At the DFT-r2SCAN level, the 3-layer microtwin on (111) in GaN (F-43m) (interface pair recurring every 55 Å) (remark: not checked against measurements; a shift away from the gap comes only from the repetition) shows a calculated narrowing of the energy gap E$_{g}$ of 0.019 eV, a valence-band offset relative to the perfect crystal (positive when the edge is higher) of 0.029 eV and a conduction band offset relative to the perfect crystal (positive upward) of 0.011 eV.
At the DFT-r2SCAN level, the inversion domain boundary of the type IDB* on (10-10) in GaAs (P63mc) (repeated every 31 Å) (remark: not checked against measurements; a shift away from the gap comes only from the repetition) shows a calculated narrowing of the energy gap E$_{g}$ of -0.035 eV, a valence-band offset relative to the perfect crystal (positive when the edge is higher) of -0.011 eV and a conduction band offset relative to the perfect crystal (positive upward) of 0.024 eV.
According to DFT-r2SCAN, the cubic stacking band of 4 layers on (0001) in CdSe (P6$_{3}$mc) (interface pair recurring every 57 Å) (remark: not checked against measurements) has a calculated narrowing of the energy gap E$_{g}$ of 0.034 eV, a valence-band offset relative to the perfect crystal (positive when the edge is higher) of 0.010 eV and a conduction band offset relative to the perfect crystal (positive upward) of -0.023 eV.
At the TASK on r2SCAN geometries level, the coherent twin boundary with (111) as the twin plane in AlN (F-43m) (rotation-type twin, boundary-to-boundary separation 36 Å) (remark: not checked against measurements; a shift away from the gap comes only from the repetition) shows a calculated narrowing of the energy gap E$_{g}$ of 0.016 eV, a valence-band offset relative to the perfect crystal (positive when the edge is higher) of 0.059 eV and a conduction band offset relative to the perfect crystal (positive upward) of 0.043 eV.
According to DFT-r2SCAN, the antiphase boundary on (110) in AlSb (F-43m) (after sliding sideways from the ideal structure, repeated every 30 Å) (remark: not checked against measurements) has a calculated narrowing of the energy gap E$_{g}$ of 0.371 eV, a valence-band offset relative to the perfect crystal (positive when the edge is higher) of 0.295 eV and a conduction band offset relative to the perfect crystal (positive upward) of -0.076 eV.
At the TASK on r2SCAN geometries level, the (111) ISF in SiC (F-43m) (ε$_{∥}$ = +2% (biaxial, in-plane, tension positive), repeat distance 50 Å) (remark: not checked against measurements; a shift away from the gap comes only from the repetition; not converged with the faults' spacing) shows a calculated narrowing of the energy gap E$_{g}$ of 0.003 eV, a valence-band offset relative to the perfect crystal (positive when the edge is higher) of 0.019 eV and a conduction band offset relative to the perfect crystal (positive upward) of 0.016 eV.
According to DFT-r2SCAN, the (0001) I2 intrinsic stacking fault in ZnO (P6$_{3}$mc) (biaxially compressed by 2% in the plane, recurring with a period of 48 Å) (remark: not checked against measurements) has a calculated narrowing of the energy gap E$_{g}$ of 0.028 eV, a valence-band offset relative to the perfect crystal (positive when the edge is higher) of 0.013 eV and a conduction band offset relative to the perfect crystal (positive upward) of -0.015 eV.
According to TASK on r2SCAN geometries, the coherent twin boundary with (111) as the twin plane in InAs (F-43m) (rotation-type twin, boundary-to-boundary separation 36 Å) (remark: not checked against measurements; a shift away from the gap comes only from the repetition) has a calculated narrowing of the energy gap E$_{g}$ of -0.006 eV, a valence-band offset relative to the perfect crystal (positive when the edge is higher) of 0.004 eV and a conduction band offset relative to the perfect crystal (positive upward) of 0.010 eV.
According to DFT-r2SCAN, the hexagonal stacking band of 4 layers on (111) in Ge (Fd-3m) (interface pair recurring every 53 Å) (remark: not checked against measurements) has a calculated narrowing of the energy gap E$_{g}$ of 0.166 eV, a valence-band offset relative to the perfect crystal (positive when the edge is higher) of 0.091 eV and a conduction band offset relative to the perfect crystal (positive upward) of -0.075 eV.
At the DFT-r2SCAN level, the intrinsic stacking fault on (111) in C (Fd-3m) (repeated every 47 Å) (remark: not checked against measurements; a shift away from the gap comes only from the repetition) shows a calculated narrowing of the energy gap E$_{g}$ of 0.012 eV, a valence-band offset relative to the perfect crystal (positive when the edge is higher) of 0.046 eV and a conduction band offset relative to the perfect crystal (positive upward) of 0.034 eV.
According to HSE06 on r2SCAN geometries, the antiphase boundary on (110) in CdTe (F-43m) (after sliding sideways from the ideal structure, repeated every 30 Å) (remark: not checked against measurements) has a calculated narrowing of the energy gap E$_{g}$ of 0.677 eV, a valence-band offset relative to the perfect crystal (positive when the edge is higher) of 0.525 eV, a conduction band offset relative to the perfect crystal (positive upward) of -0.152 eV and a calculated energy gap E$_{g}$ of the pristine crystal (no fault) of 1.512 eV.
At the TASK on r2SCAN geometries level, the (111) ISF in ZnSe (F-43m) (ε$_{⊥}$ = −3% (tension positive), energies as enthalpies at the resulting constant normal stress, period 44 Å) (remark: not checked against measurements; a shift away from the gap comes only from the repetition) shows a calculated narrowing of the energy gap E$_{g}$ of -0.024 eV, a valence-band offset relative to the perfect crystal (positive when the edge is higher) of -0.008 eV and a conduction band offset relative to the perfect crystal (positive upward) of 0.015 eV.
According to HSE06 on r2SCAN geometries, the IDB* configuration of the (10-10) inversion domain boundary in BeO (P6$_{3}$mc) (periodic images 30 Å apart) (remark: not checked against measurements) has a calculated narrowing of the energy gap E$_{g}$ of 0.052 eV, a valence-band offset relative to the perfect crystal (positive when the edge is higher) of 0.047 eV, a conduction band offset relative to the perfect crystal (positive upward) of -0.005 eV and a calculated energy gap E$_{g}$ of the pristine crystal (no fault) of 9.564 eV.
At the TASK on r2SCAN geometries level, the (112) antiphase boundary in BAs (F-43m) (mean value for two distinct interfaces, periodically repeated every 30 Å) (remark: not checked against measurements) shows a calculated narrowing of the energy gap E$_{g}$ of 0.628 eV, a valence-band offset relative to the perfect crystal (positive when the edge is higher) of 0.135 eV and a conduction band offset relative to the perfect crystal (positive upward) of -0.492 eV.
At the TASK on r2SCAN geometries level, the (110) antiphase boundary in InSb (F-43m) (translation state displaced in-plane from the ideal structure, recurring with a period of 30 Å) (remark: not checked against measurements) shows a calculated narrowing of the energy gap E$_{g}$ of 0.283 eV, a valence-band offset relative to the perfect crystal (positive when the edge is higher) of 0.266 eV and a conduction band offset relative to the perfect crystal (positive upward) of -0.016 eV.
At the TASK on r2SCAN geometries level, the coherent twin boundary with (111) as the twin plane in InP (F-43m) (rotation-type twin, boundary-to-boundary separation 34 Å) (remark: not checked against measurements; a shift away from the gap comes only from the repetition) shows a calculated narrowing of the energy gap E$_{g}$ of -0.006 eV, a valence-band offset relative to the perfect crystal (positive when the edge is higher) of 0.005 eV and a conduction band offset relative to the perfect crystal (positive upward) of 0.011 eV.
According to HSE06 on r2SCAN geometries, the coherent twin boundary on (111) in ZnS (F-43m) (a rotation twin, under 2% compressive biaxial strain in the plane, repeated every 34 Å) (remark: not checked against measurements; a shift away from the gap comes only from the repetition) has a calculated narrowing of the energy gap E$_{g}$ of -0.002 eV, a valence-band offset relative to the perfect crystal (positive when the edge is higher) of 0.003 eV and a conduction band offset relative to the perfect crystal (positive upward) of 0.005 eV.